At the r²SCAN+rVV10 level, W at an interstitial site (W_i) in zinc-blende InAs (space group F-43m, #216) shows a W–As nearest-neighbour bond length for charge +2 of 2.50 Å.

At the r2SCAN level, a substitutional W impurity at the Al site (W_Al) in CuAu-I Ga0.5Al0.5As (atomically ordered alloy) shows a W–As nearest-neighbour bond length for charge +1 of 2.47 Å, a magnitude of the W displacement from its lattice site for defect charge +1 of 0.02 Å, a W–As nearest-neighbour bond length for charge 0 of 2.45 Å, a magnitude of the W displacement from its lattice site for defect charge 0 of 0.02 Å, a W–As nearest-neighbour bond length for charge -1 of 2.43 Å and a magnitude of the W displacement from its lattice site for defect charge -1 of 0.01 Å.

According to HSE06, a substitutional W impurity at the As site (W_As) in monoclinic As2Te3 (Wyckoff letter i, multiplicity 4, bonded to 6 Te, mean bond length 2.87 Å) (remark: this charge state isn't settled) has a W–As nearest-neighbour bond length for charge -1 of 2.61 Å and a magnitude of the W displacement from its lattice site for defect charge -1 of 0.60 Å.

At the r²SCAN+rVV10 level, interstitial W in In3AlAs4 (space group P-43m) (an ordered alloy) (remark: this charge state isn't settled) shows a W–As nearest-neighbour bond length for charge +4 of 2.50 Å and a W–As nearest-neighbour bond length for charge +2 of 2.53 Å.